DFT results

MoCl4(ads) → MoCl3(ads) + Cl(ads) on Mo3Si(110) (Si termination, Si precoverage 8.9 nm⁻²), 1.35 nm² cell
functional: harmonic transition-state theory on optB88-vdW//rev-vdW-DF2
remark: the same calculation in rev-vdW-DF2 missed its lab check on clean surfaces' barriers; no saddle was found on the path; may be too fast, as any rise to the separated fragments isn't counted
lg(k_fwd/s⁻¹) at 200 °C: 13.0
lg(k_fwd/s⁻¹) at 300 °C: 13.1
lg(k_fwd/s⁻¹) at 400 °C: 13.1
log10 of the reaction probability per gas-surface collision at 300 °C: 0.0

ferroelectric orthorhombic HfO2, indium on the hafnium site, charge -2, spin 1/2, about C1 symmetry, nucleus: O with 3 Hf at 2.05 to 2.14 Å, 2.55 Å from the atom with the most spin
functional: r²SCAN on HSE06 geometries
remark: this charge is never the stable one; the electron may be partly the host's own; in a test radical the isotropic part was over 25% off the all-electron value
¹⁷O A_iso: -63.9 MHz
uniaxial hyperfine constant b of the oxygen-17 nucleus (A∥ = a + 2b): -3.65 MHz